DFT results

Pd2AsPBr2 (P21); DFT (PBEsol) (remark: doubtful: it includes the strain energy of another functional's geometry); ΔE_mix vs. P212121 PdPBr and P212121 PdAsBr 0.750 meV per atom
Pd4AsP3Br4 (P1); DFT (PBEsol) (remark: doubtful: it includes the strain energy of another functional's geometry); ΔE_mix vs. P212121 PdPBr and P212121 PdAsBr 2.337 meV per atom